Q: What does r2SCAN with HSE06 band edges give for a Ca dopant on a Li site (CaLi) in ferroelectric NbLiO3 (R3c, No. 161) (μ_i = μ_i(pure element) for every species) (remark: not checked against measurements)?
A: The E_form (E_F at midgap) is -2.54 eV and the favoured charge state with the Fermi energy at the middle of the band gap is 1 e.

Q: What does PBEsol give for anatase TiO2 with 4 V for Ti and 1 Ti vacancy in 12 formula units (lowest arrangement found, stress-free, space group P1, the ideal anatase cell's axes a ≤ b) (remark: not checked against measurements; the cell is polar, so this may be a frozen ferroelectric's response; includes local shifts around the defects)?
A: The ionic contribution to the polarization based on formal charges is 15.5 μC/cm2.

Q: What does transition-state theory on r2SCAN+rVV10 give for the reaction O-MoF5* + H2O → O-MoF4(OH)* + HF (co-reactant's ligand exchange; following O-H* + MoF6 → O-MoF5* + HF; the grafted Mo is bonded to one O and one OH of the surface) on amorphous InGaZnO4 with 6.9 OH groups per square nanometer (cell cross-section 1.16 nm² parallel to the surface) (remark: this method missed its lab check on barriers; a higher saddle may lie on the way; one patch of a glass that a learned potential made; the products lie above the transition state; the saddle may be that of another motion)?
A: The log10[k(400 °C)/s⁻¹], starting from the adsorbed state is 8.0.

Q: What does LAK on r2SCAN geometries give for an O atom (bonded to 1 In and 2 Ga; 2.96 Å from the defect) at an O vacancy holding one H (charge -1; as H on metal; the missing O was bonded to 2 Ga and 1 Zn; nearest metals Ga at 1.6 Å, Zn at 1.7 Å, Ga at 1.9 Å, Ga at 2.9 Å and Zn at 3.4 Å) in amorphous mixed oxide of indium, gallium and zinc in the atomic proportions 1:3:2 (remark: such values missed their lab check; a learned potential made the glass; it may ionize in a larger cell; metals trap two of the electrons, and in HSE06 such forms are almost never as stable as charge +1)?
A: The ¹⁷O QCC (C_Q) is 4.25 MHz.

Q: What does r2SCAN ΔSCF on r2SCAN+rVV10 geometries give for a surface Si atom (bonded to 3 Si, and to S of the adsorbate; 0.2 Å above the adsorbate-free surface's top heavy atom) beside reacted H2S (split into SH (on Si) and H (on Si)) on clean Si(111)-(2×2) adatom–rest-atom surface (surface concentration Γ = 0.65 nm⁻²) (remark: its lab check passed, but had no case like this; the real surface's full reconstruction is left out; other products may be lower)?
A: The E_B(Si 2p3/2) (adsorbate-free surface E_vac = 0, calibrated to one experimental line) is 104.86 eV, the Si 2p3/2 CLS relative to the substrate component is 0.78 eV, the Si 2p3/2 initial-state shift vs. the substrate line is 0.80 eV and the ΔBE_final(Si 2p3/2) vs. substrate peak is -0.02 eV.

Q: What does r2SCAN give for BAs (F-43m, No. 216) (under (001)[100] shear, all other stress components relaxed)?
A: The min. B-As distance at max. stress (neighbors defined at zero strain) is 2.01 angstrom and the maximum B–As bond length at peak stress (bonds as defined in the unstrained crystal) is 2.29 angstrom.

Task: estimate the PBEsol ΔSCF on r2SCAN+rVV10 geometries result for a C atom (in a molecule with no bond to the surface; bonded to H, 2 C and Ru; C-C 1.43 to 1.52 Å, C-Ru 2.16 Å; one of 4 alike) of intact adsorbed (benzene)(1,3-cyclohexadiene)ruthenium on hydroxylated α-Al2O3(0001) (15.3 bridging OH/nm²) (surface concentration Γ = 0.73 nm⁻²) (remark: not checked against measurements).
Answer: core-level C 1s binding-energy shift (relative to C bonded to H, 2 C and Ru in gaseous Ru(C6H6)(chd), a mean over 4 such atoms) -1.11 eV

Task: estimate the ωB97M-V/SMD//B3LYP-D4 result for H3PO4 attack on a GaCl2(H2O)-SbH2 cluster representing GaSb with Ga–Sb bond rupture in aqueous medium (with 3 extra explicit water molecules and 1 M etchant, route where the new group first attaches to the metal) (remark: this method missed its lab check; the metal has fewer neighbors than in many solids, so may react far more easily than its film; the metal may hold too few waters; ωB97M-V's barriers on metals are below measured ones).
Answer: ΔG‡ at 25 °C (maximum rise in G from the reactants or any prior minimum) 84.4 kJ/mol and log₁₀(k_TST/s⁻¹) per bond (25 °C, [etchant] = 1 M) -2.0

Task: estimate the r2SCAN+rVV10 result for the band of the bend of CH bonded to two C and Co (the 5th highest in wavenumber of 6 such; 2 modes per cell) at the reacting site after the step CoCp(CO)2 → Co(C5H5)(CO)* + CO* on bare Ru(0001) surface (cell covering 1.0 square nanometres) (remark: such values missed their lab check in r2SCAN+rVV10; the product may have lower forms).
Answer: minimum harmonic wavenumber among the band's modes 911 1/cm and harmonic frequency ω of the band's highest-frequency mode 927 1/cm

Task: estimate the HSE06 ΔSCF on r2SCAN+rVV10 geometries result for a C atom (bonded to 3 H and C) of intact adsorbed EtSH on bare GaN(10-10) surface (surface concentration Γ = 1.01 nm⁻²) (remark: not checked against measurements; at best metastable, as a reacted form is lower).
Answer: shift in carbon 1s binding energy from that of C bonded to 3 H and C in ethyl mercaptan vapor -0.37 eV

Task: estimate the r2SCAN + harmonic transition-state theory result for a Si dangling bond (backed by one Ge, one O and one Si) near the interface of SiO2 on Si0.5Ge0.5(001) strained to Si (0.7 Å into the Si0.5Ge0.5 from interface 2, total charge 0, reaction: Si-H + H′2 → Si-H′ + HH′) (remark: one path at one site in one model; the reactants have a lower arrangement; only H's modes are counted; no tunnelling; the same calculation in HSE06 missed its lab check).
Answer: hydrogen-to-deuterium isotope effect on the forward reaction rate at 125 °C 2.9 and hydrogen-to-deuterium isotope effect on the forward reaction rate at 400 °C 2.4

Q: What does DD-PBE0 on HSE06 geometries give for the Zr–La complex (ZrHf–LaHf) in monoclinic HfO2 (charge 0, spin 1/2, about C1 symmetry, nucleus: Hf with 7 O at 2.02 to 2.29 Å, 3.89 Å from the atom with the most spin)?
A: The ∫(ρ↑ − ρ↓) dV over the atom's Voronoi cell is 0.005 electrons.